crystal	space group	functional	remark	effective mass of electrons [m_0]
Hf2H4SeS3	Cm, #8	r2SCAN+D3(BJ)-ATM	doubtful	0.62
Sr2ZnO2Cl2	C2/m	r2SCAN+D3(BJ)-ATM	-	0.44
PbBe3TeSSe2	Cm, #8	r2SCAN	-	0.46
Pt4Se3S5	Pm, #6	rVV10	doubtful: the gap is so narrow that the bands may be inverted	0.24
CsScCdBr6	P312	LDA	doubtful	1.01
Na2LiN9	C2/m	r2SCAN	-	1.24
NaGaPH	P3m1	r2SCAN	-	0.31
Fr2KBiH2F4	I4/mmm, #139	r2SCAN+D3(BJ)	-	0.74
Ca2AlGeP	P21/m	r2SCAN	doubtful: the gap is so narrow that the bands may be inverted	0.28
LaHTe2	P2_1/m, #11	PBEsol	-	0.76
Y2AlInO6	P2_1/c, #14	r2SCAN+rVV10	-	0.45
RbNaBr2	R-3m, #166	HSE06	-	0.36
In4Al3As2P5	R3m	r2SCAN	doubtful	0.12
MgZn7S6O2	P3m1	r2SCAN	-	0.21
La4N2Te3	C2/c, #15	r2SCAN	-	0.88
HfZrS3Se	Cm, #8	r2SCAN+D3(BJ)	doubtful	0.64